Simulation summary

1T-Nb2CS2 in #164 by PBE+D3(BJ) -> formation enthalpy -1.01 eV atom⁻¹